- tBuSH adsorbed on bare Cu(111), molecularly adsorbed at 1.14 per nm²: r²SCAN+rVV10 q_ads (Bader, net) 0.06 e, work function shift upon adsorption -1.37 eV
- NH3 adlayer on the Ru/Si-terminated RuSi(110) surface (CsCl structure), 0.97 nm² surface supercell: harmonic free energies on optB88-vdW//rev-vdW-DF2 (remark: not checked against measurements; rough, and ignores reactions) thermodynamic equilibrium coverage (T = 200 °C, p = 10 Pa NH3) 0.0 per nm², thermodynamic equilibrium coverage (T = 300 °C, p = 10 Pa NH3) 0.0 per nm², thermodynamic equilibrium coverage (T = 400 °C, p = 10 Pa NH3) 0.0 per nm²
- the reaction RhF6* + SiH3* → RhF5* + SiH3F* on Si-terminated MnP-type RhSi(011) (axes b < a < c): RPBE//rev-vdW-DF2 (remark: this method puts whole depositions too far uphill) reaction energy relative to isolated adsorbed species, without coadsorbate interactions -1.51 eV
- polar orthorhombic (Pca21) HfO2 with Mg on 6.25% of the cation sites and Ta on 12.5% of the cation sites, stress-free, one quasi-random Hf26Ta4Mg2O64 cell: HSE06 (remark: not checked against measurements) unit-cell edge length a 5.238 angstrom, b-axis lattice parameter 5.005 angstrom, c lattice parameter 5.045 angstrom
- free pair of neutral calcium and iron atoms, lowest state found, head-on (180° c.m. scattering), c.m. energies: scalar-relativistic MP2 (remark: not checked against measurements; far from CCSD(T), as second order isn't enough) turning-point distance for a collision energy of 3 eV 1.553 angstrom, turning-point distance for a collision energy of 10 eV 1.280 angstrom, turning-point distance for a collision energy of 30 eV 1.115 angstrom
- GaN (gallium nitride), N_i, charge +2, spin 1/2, about C1 symmetry, nucleus: Ga with 4 N at 1.91 to 1.96 Å, 4.64 Å from the atom with the most spin: DD-PBE0 on HSE06 geometries nuclear quadrupole coupling constant (NQCC) of gallium-69 -12.1 MHz, N↑ − N↓ in the atom's Voronoi cell 0.003 electrons
- gaseous AlCl3(C2H4), name: trichloro(ethylene)aluminium: ωB97M-V//ωB97X-D3(BJ) (remark: not checked against measurements) vertical ionization energy 11.22 eV, EA_v 0.02 eV, EA_ad 1.80 eV, anion VDE 3.10 eV
- AlN (aluminum nitride) in P6_3mc, ordered Ga-for-Al substitution (1 per 8 Al sites), wurtzite, charge-neutral Al7GaN8 supercell, space group P3m1, (10-10)[-12-10] shear, other stress components relaxed: RPBE τ_true at shear strain γ = 21% 17.9 GPa, τ_true at shear strain γ = 24.5% 18.3 GPa, τ_true at shear strain γ = 26.2% 18.0 GPa, τ_true at shear strain γ = 28% 17.4 GPa